Experimentally, Ni3Al (L1_2, Pm-3m) has a Poisson's ratio of 0.3. Experimentally, Ni3Al (Pm-3m) has a Young's modulus of 203.1 GPa (polycrystal, 298 K). Experimentally, Ni3Al (γ', Pm-3m) has a shear modulus of 77 GPa (polycrystalline average).
Q: What does r2SCAN meta-GGA give for trinickel aluminide (Cmmm, No. 65)?
A: The density of states within about 0.2 eV of the Fermi level is 0.812 states/eV per atom, the shear modulus (Hill average) is 72.01 GPa, the Young's modulus (Hill average) is 193.0 GPa, the energy relative to the Pm-3m structure is 87.62 meV/atom, the Poisson's ratio (Hill average) is 0.340 and the longitudinal speed of sound in a polycrystal is 6.229 km/s.

Task: estimate the AM05 result for CV2 (P-3m1) (+2% biaxial strain in the (11-20) plane).
Answer: density of states within about 0.2 eV of the Fermi level 0.517 states/eV per atom and mean Fermi velocity 2.070 10⁵ m/s

Task: estimate the DFT (PBEsol) result for ZrIrNiSn (R3m) (-2.4% uniaxial strain along [11-20]).
Answer: density of states within about 0.2 eV of the Fermi level 0.685 states/eV per atom, mean Fermi velocity 3.428 10⁵ m/s, energy relative to the unstrained cell -1.211 meV/atom and uniaxial stress, positive in tension -1.177 GPa

Task: estimate the r2SCAN meta-GGA result for h-ZrRuP (P-62m) (+0.5% biaxial strain in the (11-20) plane) (remark: doubtful: the average over energy may be far from the value at the Fermi level itself, and can even change the other way).
Answer: density of states within about 0.2 eV of the Fermi level 0.609 states/eV per atom

Task: estimate the HISS result for NiCo2Mo3Si3 (P3m1, No. 156).
Answer: density of states within about 0.2 eV of the Fermi level 0.439 states/eV per atom

Q: What does N12 give for ordered Zr0.5Ti0.5Co (Fm-3m, No. 225) (under biaxial strain of -1.6% in the (111) plane)?
A: The density of states within about 0.2 eV of the Fermi level is 1.278 states/eV per atom, the mean Fermi velocity is 2.843 10⁵ m/s, the spin polarisation near the Fermi level is -6.59 %, the largest spin moment on one atom is 0.498 μB, the energy relative to the unstrained cell is 3.076 meV/atom and the mean in-plane stress, positive in tension is -1.500 GPa.

Task: estimate the DFT (PBEsol) result for BiSnGa (I4mm, No. 107) (under biaxial strain of +1% in the (100) plane).
Answer: density of states within about 0.2 eV of the Fermi level 0.511 states/eV per atom, mean Fermi velocity 11.04 10⁵ m/s and mean in-plane stress, positive in tension 0.563 GPa

Q: What does TASK give for OsCs3S4 (I4/mmm, No. 139)?
A: The density of states within about 0.2 eV of the Fermi level is 0.648 states/eV per atom, the spin polarisation near the Fermi level is 96.12 % and the largest spin moment on one atom is 0.919 μB.